DFT results

r2SCAN meta-GGA gives tetragonal Cu4ZrS4 (space group I-42m, no. 121) a density of 4.77 g/cm³, an energy above competing phases of 59 meV/atom and a cohesive energy of 4.37 eV/atom.
r2SCAN+rVV10 predicts that monoclinic Sr2AuP (space group P21/m, no. 11) has a density of 6.10 g/cm³ and a cohesive energy of 3.87 eV/atom.
r2SCAN meta-GGA predicts that Sm2Mo2C3 (space group C2/m) has a density of 8.09 g/cm³, an energy above competing phases of -46 meV/atom and a states at Fermi level of 0.23 per eV per atom.
r2SCAN+rVV10 predicts that CuHgTe2 (space group I-42d) has a density of 7.44 g/cm³, an energy above competing phases of 27 meV/atom, a cohesive energy of 2.56 eV/atom and a states at Fermi level of 0.61 per eV per atom.
r2SCAN meta-GGA predicts that tetragonal Ru4ZnP2 (space group I4/mmm, no. 139) has a density of 9.87 g/cm³, an energy above competing phases of 191 meV/atom, a cohesive energy of 5.04 eV/atom and a states at Fermi level of 0.62 per eV per atom.
rev-vdW-DF2 gives rhombohedral Ge2Te3 (space group R-3m, no. 166) a density of 6.43 g/cm³, an energy above competing phases of 54 meV/atom and a states at Fermi level of 0.63 per eV per atom.
r2SCAN+rVV10 gives ZrGeO4 (space group I41/a) a density of 6.06 g/cm³, an energy above competing phases of -15 meV/atom and a cohesive energy of 6.45 eV/atom.
r2SCAN meta-GGA predicts that orthorhombic BaAg (space group Pnma, no. 62) has a density of 5.63 g/cm³, an energy above competing phases of -21 meV/atom, a cohesive energy of 2.72 eV/atom and a states at Fermi level of 0.67 per eV per atom. As measured, it has a density of 5.68 g/cm³ (FeB type, X-ray diffraction).
r2SCAN meta-GGA gives monoclinic Sc8Pd2Pt (space group C2/m, no. 12) a density of 5.52 g/cm³, an energy above competing phases of 27 meV/atom, a cohesive energy of 4.80 eV/atom and a states at Fermi level of 0.70 per eV per atom.
r2SCAN+rVV10 predicts that langasite-type Sr3Ga3TaSi2O14 has a density of 5.16 g/cm³, an energy above competing phases of -21 meV/atom and a cohesive energy of 6.11 eV/atom. Measurements on it find a density of 5.12 g/cm³ (langasite type, single crystal, 298 K).
r2SCAN meta-GGA gives monoclinic Tl2CdTe2 (space group P21/c, no. 14) a density of 7.39 g/cm³, an energy above competing phases of 30 meV/atom and a cohesive energy of 2.37 eV/atom.
r2SCAN meta-GGA gives orthorhombic MgCoSi2 (space group Cmcm, no. 63) a density of 3.98 g/cm³, an energy above competing phases of 125 meV/atom, a cohesive energy of 4.16 eV/atom and a states at Fermi level of 0.40 per eV per atom.
r2SCAN+rVV10 gives triclinic PuPS4 (space group P-1, no. 2) a density of 4.62 g/cm³, an energy above competing phases of 5 meV/atom and a cohesive energy of 4.35 eV/atom.
r2SCAN+rVV10 gives rhombohedral GaAlO3 (space group R32, no. 155) a density of 5.33 g/cm³, an energy above competing phases of 15 meV/atom and a cohesive energy of 5.81 eV/atom.
r2SCAN+rVV10 gives monoclinic C4P2F12 (space group P21/c, no. 14) a density of 2.41 g/cm³, an energy above competing phases of 632 meV/atom and a cohesive energy of 4.23 eV/atom.
r2SCAN+rVV10 predicts that HgSnSe (space group P21/m) has a density of 7.74 g/cm³, an energy above competing phases of 72 meV/atom, a cohesive energy of 2.53 eV/atom and a states at Fermi level of 0.10 per eV per atom.